MgMoTeO$_{6}$ in No. 18 by r2SCAN+rVV10 -> computed minimum direct band gap 3.39 eV
Na$_{2}$Sn$_{2}$O$_{3}$ in No. 199 by r2SCAN+rVV10 -> compression modulus 37 GPa
BaCo(SO$_{4}$)$_{2}$ in No. 130 by PBEsol+U (remark: with a line 89% as strong at 1090 cm⁻¹) -> frequency of the most intense IR-active mode 986 cm^-1
CaY7Bi2Se6 in Fm-3m by r2SCAN+rVV10, for the best-conducting or the mean polarisation -> energy of the lowest-lying plasmon mode for the most conducting or the mean polarization 1.82 eV
KHI$_{2}$ in No. 59 by r2SCANh -> ε$_{∞}$ 2.78, lowest zone-centre optical mode frequency 4 cm^-1, wavenumber of the highest vibrational mode at the Brillouin zone center with TO–LO splitting 1778 cm^-1
Rb$_{12}$Th$_{6}$Se$_{19}$ in No. 2 by r2SCAN+rVV10 -> atomic volume 33.9 Å³/atom
K$_{2}$LiAsO$_{4}$ in No. 19 by PBEsol -> D$_{calc}$ 2.93 g/cc
BaGeO(TeO$_{3}$)$_{2}$ in No. 40 by DD-r2SCANH with spin-orbit coupling -> DD-r2SCANH minimum direct gap minus fundamental gap 0.31 eV
LiY$_{3}$MgAs$_{4}$ in No. 160 by r2SCAN+rVV10 (remark: without scattering by electrons; metallic, and in good metals electrons carry most of the heat; the lattice part leaves out scattering by electrons, so may be too high) -> κ$_{L}$ along a at 300 K (BTE, r2SCAN) 12.85 W/m-K, b-axis lattice thermal conductivity at 300 K from the Boltzmann transport equation with r2SCAN 12.85 W/m-K, lattice thermal conductivity κ$_{L}$ in the c direction at 300 K from the phonon BTE with the r2SCAN functional 7.58 W/m-K, κ$_{L}$ (avg., isotopically pure, 300 K, r2SCAN-BTE) 11.20 W/m-K, largest eigenvalue of κ$_{lat}$ (r2SCAN, phonon BTE, T = 300 K) 12.85 W/m-K
ScOF in No. 11, temperature: 300 by HSE06 -> lattice thermal conductivity along the most conductive direction at 300 K from the Boltzmann transport equation with HSE06 9.96 W/m-K, mean lattice contribution to the thermal conductivity at 300 K with all elements monoisotopic (Boltzmann equation, HSE06) 9.32 W/m-K, 4ph share of the total scattering rate of heat-carrying phonons at 300 K (HSE06 phonon BTE) 5.9 %, κ-weighted median phonon MFP (HSE06, BTE, 300 K) 20.6 nm, a-axis lattice thermal conductivity at 300 K (BTE, HSE06) 8.27 W/m-K, b-axis lattice thermal conductivity at 300 K (HSE06, phonon BTE) 9.94 W/m-K
CsSnCl3 in R3c by r2SCAN+rVV10 -> compression modulus 15 GPa
SrThTa2O8 in P2 by r2SCAN -> formation enthalpy -3.47 eV atom⁻¹
fluorite-type CoSi2 in Fm-3m, spin-orbit: if heavy by isotropic Eliashberg theory in r2SCAN -> r2SCAN-based isotropic Migdal–Eliashberg critical temperature corrected for spin-orbit interaction where applicable 0.4 K
KCr$_{3}$S$_{3}$ in No. 69 by r2SCAN -> formation enthalpy -0.87 eV atom⁻¹
Li$_{2}$Ti$_{4}$O$_{9}$ in No. 158 by Meep, on r2SCAN with the gap of HSE06 -> efficiency η of a metalens zone (λ = 365 nm) 86 %
CdSb2I2 in R-3m by HSE06 -> computed minimum direct band gap 1.46 eV
K2NaAlGeS5 in P1 by HSE06 -> computed energy gap 3.67 eV
Zn$_{2}$PtO$_{4}$ in No. 65 by HSE06 -> computed energy gap 3.13 eV
Bi$_{6}$WO$_{12}$ in No. 148 by r2SCAN -> formation enthalpy -1.54 eV atom⁻¹
HfMnCo$_{4}$ in No. 216 by r2SCAN -> maximum on-site magnetic moment 3.77 Bohr magnetons, μ_0M_s 1.44 T, magnitude of the spin polarization at the Fermi level 62 %, lowest energy among non-FM spin configurations, referenced to FM 96 meV per magnetic atom
RbPd$_{2}$S$_{3}$ in No. 166 by r2SCAN+rVV10 -> shear modulus G 16 GPa, Young's modulus of elasticity 42 GPa
Ti$_{4}$Ta$_{5}$O in No. 71 by r2SCAN -> compression modulus 164 GPa
Fe$_{2}$Cr$_{3}$O$_{12}$ in No. 14 by r2SCAN -> shear modulus G 30 GPa, Young's modulus of elasticity 66 GPa
P$_{2}$S$_{3}$ in No. 4 by r2SCAN+rVV10 -> D$_{calc}$ 2.22 g/cc, decomposition energy (negative if stable) 37 meV atom⁻¹, cohesive energy per atom 3.44 eV atom⁻¹